Simulation summary

At the ωB97M-V/SMD//B3LYP-D4 level, the aqueous cleavage of the Ge-O bond of GeCl3-OGeH3 (a cluster model of GeO2) by HF with H3O⁺ (3 further explicit waters, etchant at 1 mol/L, its parts already together, associative path) (remark: this method missed its lab check) shows an electronic energy of the reactant complex relative to the separated reactants of -35.8 kJ/mol, an electronic energy of the first transition state relative to the separated reactants (Ge-F forms and H transfer) of -24.0 kJ/mol, an electronic energy of the first intermediate relative to the separated reactants (adduct) of -41.5 kJ/mol, an electronic energy of the second transition state relative to the separated reactants (H transfer) of -33.2 kJ/mol, an electronic energy of the second intermediate relative to the separated reactants (adduct) of -39.7 kJ/mol and an electronic energy of the third transition state relative to the separated reactants (Ge-O forms and H transfer) of -32.4 kJ/mol. According to LAK ΔSCF on r2SCAN geometries, an O atom (of a hydroxyl; neighbours Ga at 1.93 Å (which has 5 O), Zn at 1.93 Å (4 O); H at 0.966 Å; 0.97 Å from the defect) at interstitial H (charge -1; as a hydroxyl; nearest metals Zn at 2.4 Å, Ga at 2.4 Å, Zn at 2.6 Å, Ga at 2.9 Å and Zn at 3.2 Å) in amorphous mixed oxide of indium, gallium and zinc in the atomic proportions 1:3:6 (remark: a learned potential made the glass; it may ionize in a larger cell; metals trap two of the electrons, and in HSE06 such forms are almost never as stable as charge +1; without the cell's charged background, about 0.2 eV higher per unit of positive charge) has a core-level O 1s binding-energy shift (relative to its element's mean in the defect-free film) of 1.40 eV.